rev-vdW-DF2 predicts that ZrTaSe2Te2 in P-6m2 has an electronic density of states near the Fermi level (within about 0.2 eV) of 0.827 states/eV per atom.